First-principles data

Formula; Symmetry; Case; Theory; Remark; Result
amorphous oxide of In and Zn in the atomic ratio 5:1; -; "In atom (bonded to 4 O and 1 H; to 5 O without the defect; 2.00 Å from the defect) at an O vacancy holding one H (charge +1; as H on metal; the missing O was bonded to 2 In and 1 Zn; nearest metals Zn at 1.9 Å, In at 2.2 Å, In at 2.5 Å, Zn at 3.2 Å and In at 3.2 Å)"; r2SCAN meta-GGA; "not checked against measurements; a learned potential made the glass; without the cell's charged background, about 0.2 eV higher per unit of positive charge; with the core hole its sign may differ"; "initial-state contribution to the In 1s binding energy shift from the average over In atoms in the defect-free film 0.37 eV; change in the atom's initial-state In 1s binding energy on introducing the defect 0.49 eV"
beta-gallia; C2/m; N_O-H_i pair, 3-fold Ga-coordinated O site, mean distance 1.87 Å, total magnetic moment 1 μB for q = +1 and 0 μB for q = 0, metastable configuration for q = 0; r2SCAN meta-GGA; "one charge is never the lowest (negative U); such values missed their lab check"; "structural relaxation energy of the q = +1 state from the atomic positions of the q = 0 state 1.01 eV; HR factor, q = +1, starting at the q = 0 geometry 22; ħΩ (charge +1, +1/0 configuration coordinate) 40 meV; structural relaxation energy of the q = 0 state from the atomic positions of the q = +1 state 1.03 eV; HR factor, q = 0, starting at the q = +1 geometry 21; ħΩ (charge 0, +1/0 configuration coordinate) 42 meV"
the first transition state in the aqueous cleavage of the Si-N bond of Si(OH)3-NH2 (a cluster model of silicon nitride) by HF2⁻; -; "2 further explicit waters, etchant at 1 mol/L, associative path; at this point: Si-F forms"; ωB97M-V/SMD//B3LYP-D4; -; "Wiberg bond order (WBO) of the silicon–nitrogen bond to the leaving group 0.49; q_IAO(central Si) 1.90 e; IAO charge on the leaving N -0.78 e; Wiberg bond order of the Si–F bond being formed 0.15"
SiH3N(CH3)2 on C6H6-precovered (1.8 nm⁻²) Si-terminated tetragonal MoSi2(112); -; simulation cell of 1.65 nm² in the surface plane; optB88-vdW//rev-vdW-DF2; "the same calculation in rev-vdW-DF2 missed its lab check on clean surfaces; an adsorbed state may be short-lived"; Ead (negative = bound) -0.87 eV
bare GaN (10-10) substrate; -; "C atom (bonded to 3 H and Al; one of 2 alike) of intact adsorbed AlMe3, areal coverage of 1.01 per square nanometer"; r²SCAN ΔSCF on r²SCAN+rVV10 geometries; "not checked against measurements; partly dissociated, with a bond stretched by over 18%; at best metastable, as a reacted form is lower"; "C 1s core-level shift (CLS) referenced to C coordinated by 3 H and Al in the free AlMe3 molecule -1.09 eV; initial-state component of the C 1s chemical shift with respect to C with one Al and 3 H neighbours in trimethylaluminium vapour 0.27 eV; screening contribution to the C 1s CLS relative to gas-phase trimethylaluminum (C bonded to 3 H and Al) -1.36 eV"
uncovered (0001) face of titanium; -; "C atom (in C6H12NSi2; bonded to 3 H and Si; C-Si 1.87 Å; one of 2 alike) of reacted SiMe3(NHSiMe3) (split into C6H12NSi2 (on Ti) and 7 × H (on Ti)), areal coverage of 0.84 per square nanometer"; r²SCAN ΔSCF on r²SCAN+rVV10 geometries; "its lab check passed, but had no case like this; other products may be lower; the hole is probably overscreened in this small cell; a charge-transfer final state, so the main line may lie higher"; C 1s core-level binding energy relative to EF (calibrated against one experimental peak) 284.44 eV
antipolar o-ZrO2 (Pbca) with 6.25% Ca cation substitution compensated by 3.12% vacancies on the O sublattice; -; epitaxially strained to the (111) plane of the polar phase at -2% biaxial strain, in its own lowest-energy orientation, single Zr30Ca2O62 SQS; DFT (PBEsol); not checked against measurements; "min(apc, bpc, cpc) 5.017 Å; bpc (apc ≤ bpc ≤ cpc) 5.096 Å; longest pseudocubic lattice constant 5.211 Å"
amorphous In-Zn oxide (In:Zn = 2:1); -; O atom (bonded to 3 In and 1 Zn at 2.07 to 2.37 Å), defect-free, quenched sample 8; HSE06 on r²SCAN geometries; "such values missed their lab check; a learned potential made the glass"; electric quadrupole coupling constant C_Q of the O-17 nucleus -2.86 MHz
wurtzite zinc(II) oxide; P6_3mc; In_Zn-V_O pair, lowest-energy configuration for each charge state; HSE06 hybrid DFT; not checked against measurements; "lowest principal elastic dipole moment at charge +1 and EF = Ev (positive sign: defect expands the lattice) 2.3 eV; median eigenvalue of Pij for q = +1 and EF = Ev (positive = lattice expansion) 3.2 eV; elastic dipole tensor, max. principal value (q = +1, EF at VBM, > 0 for expansion) 3.5 eV"
amorphous Si2N2O with 1.7 NH2/nm², 3.4 OH/nm² and 3.4 NH/nm²; -; band of the Si-N stretch of NH2 bonded to Si (2 modes per cell), lateral cell size 1.2 nm²; r²SCAN+rVV10; "such values missed their lab check in r2SCAN+rVV10; one small patch, and a learned potential made the glass"; intensity-weighted mean harmonic frequency 884 cm-1
O adatom on the stepped Ru(10-15) surface; -; least strongly bound atom of the O adlayer (14.8 nm⁻², 15 per cell), lowest-energy site, other adatoms remaining on the surface; rev-vdW-DF2; -; "greatest distance moved by a host atom under the combined influence of the cell's O atoms 0.29 Å; total host strain energy E_strain from all O atoms in the cell 2.30 eV"
InGaZnO4; P2/m; Zn on Ga's site next to a vacancy of Ga, with its cations ordered, net spin 2 μB at charge 0 and 1 μB at charge -1; HISS; -; "ΔQ (0/-1) 5.43 amu^½ Å; largest single-atom relaxation between charge states 0 and -1 0.96 Å"